Simulation summary

Within RPBE//r²SCAN+rVV10, the etch step (*O)2(*S)SiF + HF(g) + HF(g) → (*O)2SiF2 + *SH + HF(g) (HF breaking the Si-S back bond, with a second HF as the proton's relay; S in place of one of the site's O neighbours) on hydroxylated α-cristobalite SiO2(101) (4.9 OH/nm², single silanols) (lateral cell size: 1.63 nm²) (remark: not checked against measurements) is found to have a total adsorption energy of the two co-adsorbed reactants (negative for exothermic adsorption) of -0.66 eV, a net energy change from isolated reactants to isolated products of 0.62 eV, an energy change on forming the adsorbed products from the separated reactants of 0.63 eV and an energy required to desorb the volatile reaction product of -0.01 eV.